As measured, GaP (zincblende, F-43m) has a band gap of 2.27 eV (300 K). When GaP [No. 136] is calculated with HSE12, the calculated energy band gap is 2.13 eV. When a film, in (010) orientation, of Sr₂ScSbO₆ (approximately 11 Å thick) is calculated with HSE06 hybrid DFT, the calculated energy band gap is 3.75 eV. We ran DFT-LDA on the (100) face of CaAg₂GaS₄ [No. 121] (slab thickness = 13.6 Å) and found that its calculated energy band gap is 0.00 eV. When the (100) face of LaRu₂GeP [No. 107] (slab thickness = 4.1 Å) is calculated with DFT (PBEsol), the calculated energy band gap is 0.00 eV.